| compound | system | functional | remark | result |
|---|---|---|---|---|
| MgO | Ti_Mg–Ga_Mg complex, ground-state configuration in each charge state | r2SCAN | the pair may not be bound; the supercell may bias an open shell's anisotropy; not checked against measurements | lowest principal value of the elastic dipole (positive if it expands the crystal) (charge +2, Fermi level at the valence band top) 2.0 eV; middle principal value of the elastic dipole (positive if it expands the crystal) (charge +2, Fermi level at the valence band top) 4.0 eV; highest principal value of the elastic dipole (positive if it expands the crystal) (charge +2, Fermi level at the valence band top) 4.8 eV |
| CH3 on acac-precovered Ru(0001) (2.5 acac/nm²) | 1.59 nm² cell, acac: acetylacetonate | RPBE//rev-vdW-DF2 | the same calculation in rev-vdW-DF2 missed its lab check on clean surfaces | adsorption energy (negative if bound) -1.22 eV |